DFT results

formula & symmetry & case & method & result \\
\hline
TiPt$_{2}$Se$_{3}$Te$_{3}$ & P3m1 & P-on-Te substitution ($\mathrm{P_{Te}}$) (site 1 of 3), 1 in 12 & r²SCAN+D3(BJ)-ATM & ΔE$_{sub}$ 0.57 eV \\
In$_{4}$N$_{3}$As(11$\bar{2}$0) & P3m1 & 5.5 Å film & HISS & ionization potential 5.50 eV \\
vanadium(IV) telluride & P$\bar{6}$m2 & - & rVV10 & average DOS within approximately ±0.4 eV of the Fermi level 0.616 states/eV per atom; spin polarization ratio near the Fermi energy -11.87 %; maximum spin magnetic moment on a single atom 1.012 Bohr magnetons \\
TaW$_{3}$N$_{4}$ & Pmm2 & neutral Ta monovacancy ($\mathrm{V_{Ta}}$), 32-atom cell, from the pure elements & PET-OMat-S (machine-learned potential) & formation energy E$_{f}$ 0.81 eV \\
Sc6As3PS2 & P-1 & Se substituting for S, 1 in 6 & mBEEF & average DOS within approximately ±0.4 eV of the Fermi level 0.300 states/eV per atom \\
RhPt$_{4}$ & R$\bar{3}$m & - & PET-OMAD-S (machine-learned potential) & G$_{H}$ 70.13 GPa; isotropic Young's modulus in the Voigt–Reuss–Hill (VRH) scheme 193.6 GPa; elastic constant C$_{11}$ 385.4 GPa; elastic constant C$_{12}$ 222.1 GPa; elastic constant C$_{13}$ 202.8 GPa; elastic constant C$_{33}$ 392.1 GPa \\
HfTa$_{2}$MoC$_{4}$(010) & C2/m & 7.9 Å film & rMS-RPBEl & work function Φ 3.55 eV \\
Mn$_{2}$Fe$_{3}$Al$_{3}$ & Immm & - & r2SCAN meta-GGA & B$_{0}$ 222 GPa \\